Calculated properties

According to a mean-field microkinetic model on optB88-vdW//rev-vdW-DF2 (worse than guessing on published processes), thermal ALD of NiSi on Ni/Si-terminated NiSi(111) using NiCl2, SiHCl3 and H2 in sequence (doses: 10 Pa for 2 s then 100 Pa for 10 s then 100 Pa for 10 s, with 5 s purges) (remark: this model missed its lab check; growth may be false or begin too cold, as the functionals may put it too far downhill; growth from the precursor alone may be false; self-limited growth; the amount may depend on the film's assumed reach) has a net Ni deposition per ALD cycle at 300 °C of 14 atoms/nm² and a net Si deposition per ALD cycle at 300 °C of 14 atoms/nm².